{"formula": "Y2CoZn(110) surface", "sg": "P4/mmm", "case": "thickness t = 9.6 Å", "xc": "DFT-HSE06", "DOS within ~0.2 eV of EF [states/eV per atom]": 0.554, "DOS spin polarization near EF [%]": 0.50, "largest atomic spin magnetic moment [μB]": 1.738}